{"formula": "Ni2Cu7", "sg": "P-31m", "xc": "mBEEF", "mean density of states in a window of roughly ±0.2 eV centred on E_F [states/eV per atom]": 0.498}
{"formula": "CaMg5Ga2", "sg": "Immm", "xc": "TM", "mean density of states in a window of roughly ±0.2 eV centred on E_F [states/eV per atom]": 0.380}
{"formula": "In2GeSTe2", "sg": "P3m1", "xc": "DFT (PBEsol)", "mean density of states in a window of roughly ±0.2 eV centred on E_F [states/eV per atom]": 0.444}
{"formula": "hexagonal ordered Mg0.875Zn0.125", "sg": "P-6m2, #187", "case": "uniaxial [1-100] strain of +0.5%", "xc": "HSE12s", "remark": "doubtful", "mean density of states in a window of roughly ±0.2 eV centred on E_F [states/eV per atom]": 0.319}
{"formula": "monoclinic AlMg2", "sg": "P2_1/m, #11", "xc": "DFT-LDA", "mean density of states in a window of roughly ±0.2 eV centred on E_F [states/eV per atom]": 0.448}
{"formula": "orthorhombic chrome carbide (Cr3C2)", "sg": "Cmcm, #63", "case": "ε = +2.4% along [010], all other strain components zero", "xc": "HSE12", "mean density of states in a window of roughly ±0.2 eV centred on E_F [states/eV per atom]": 0.339, "E_strain [meV atom⁻¹]": 8.757, "longitudinal stress in uniaxial tension (+) or compression (−) [GPa]": 13.41}
{"formula": "trigonal HfPtSnTe6", "sg": "P3m1, #156", "case": "under 3 GPa pressure", "xc": "HSE06+D3(BJ)", "mean density of states in a window of roughly ±0.2 eV centred on E_F [states/eV per atom]": 0.230}
{"formula": "Cd3SeTe2", "sg": "P-3m1", "xc": "DFT (PBEsol)", "mean density of states in a window of roughly ±0.2 eV centred on E_F [states/eV per atom]": 0.386, "G_H [GPa]": 24.61, "isotropic Young's modulus in the Voigt–Reuss–Hill (VRH) scheme [GPa]": 65.01, "Poisson's ratio (Hill)": 0.321, "speed of sound (longitudinal, polycrystalline) [km s⁻¹]": 3.580, "speed of sound (shear waves, polycrystal) [km s⁻¹]": 1.838}
{"formula": "orthorhombic NiPtTi2", "sg": "Pmm2, #25", "case": "under 2 GPa pressure", "xc": "HSE03+SOC", "mean density of states in a window of roughly ±0.2 eV centred on E_F [states/eV per atom]": 0.739, "mean carrier speed at the Fermi energy [10⁵ m/s]": 3.208}
{"formula": "rhombohedral Cr2V3", "sg": "R-3m, #166", "xc": "LAK", "mean density of states in a window of roughly ±0.2 eV centred on E_F [states/eV per atom]": 0.886}
{"formula": "tetragonal iron digermanide (FeGe2)", "sg": "I4/mcm, #140", "xc": "r2SCAN-L", "mean density of states in a window of roughly ±0.2 eV centred on E_F [states/eV per atom]": 0.412, "spin polarization near the Fermi level [%]": -7.13, "maximum site-projected spin moment [μ_B]": 1.388, "lab value": "ordered moment = 1 μB (for Fe, 4.2 K, approximate)"}
{"formula": "hexagonal AgCu2InNi2", "sg": "P-6m2, #187", "xc": "r2SCAN-L", "mean density of states in a window of roughly ±0.2 eV centred on E_F [states/eV per atom]": 0.511}
{"formula": "hexagonal CTaTi2", "sg": "P6_3/mmc, #194", "case": "under 10 GPa pressure", "xc": "HSE03", "mean density of states in a window of roughly ±0.2 eV centred on E_F [states/eV per atom]": 0.675}
{"formula": "WPt4", "sg": "I4/m", "case": "+1.2% biaxial strain in the (110) plane", "xc": "DFT-LDA", "mean density of states in a window of roughly ±0.2 eV centred on E_F [states/eV per atom]": 0.870}
{"formula": "tetragonal Al3Fe2Mn", "sg": "P4/mmm, #123", "xc": "hybrid DFT (HSE06)", "remark": "doubtful: it relaxed to a cell whose proportions differ from the given one's by over 8%", "mean density of states in a window of roughly ±0.2 eV centred on E_F [states/eV per atom]": 0.304, "spin polarization near the Fermi level [%]": -49.19, "maximum site-projected spin moment [μ_B]": 3.921}
{"formula": "Ag2AuSb4", "sg": "C2/m", "case": "+0.5% biaxial strain in the (001) plane", "xc": "hybrid DFT (HSE06)", "mean density of states in a window of roughly ±0.2 eV centred on E_F [states/eV per atom]": 0.421}